First-principles data

We ran strained cells' levels (r2SCAN, without spin-orbit coupling) on HgZnSeS (R3m) and found that its deformation potential Ξ of the conduction band is 5.4 eV.